crystal  case  theory  remark  result
reaction TiI4* + Al* → TiI3* + AlI* on Al-terminated γ-TiAl(110)  -  optB88-vdW//rev-vdW-DF2  the same calculation in rev-vdW-DF2 missed its lab check; an adsorbed state has a lower form, perhaps behind a barrier; DFT didn't follow the whole path  activation energy relative to the separately adsorbed reactants 0.11 eV
alpha-bismuth telluride  Al at an interstitial site (Al_i), in the growth that favours it most, with chemical potentials relative to the elements of -0.74 eV for Al  r2SCAN+rVV10 with HSE06 band edges  a lower state may be missing; not checked against measurements  energy of formation for net charge +3 with the electron chemical potential at the VBM -0.55 eV; energy of formation for net charge +1 with the electron chemical potential at the VBM 0.57 eV; formation energy (E_F = E_g/2) 0.72 eV
bare Ru(0001)  reaction [C4H9S]* + HfCl4 → Cl* + [C4H9S]HfCl3 at a full inhibitor layer of butanethiol (bound by BuSH → C4H9S* + ½ H2; 5.7 per nm²), less one molecule per cell,, 1.57 nm² cell  optB88-vdW//r2SCAN+rVV10  not checked against measurements; the separated products may be too high  overall reaction energy, separated reactants to separated products 0.95 eV
gallium antimonide  Ga-site As (As_Ga)  HSE06  an unsure finite-size correction; a charge may not be stable; spin-orbit coupling matters here, and is left out  (2+/+) thermodynamic transition level above the valence band edge 0.10 eV; (2+/+) thermodynamic transition level below the conduction band edge 0.78 eV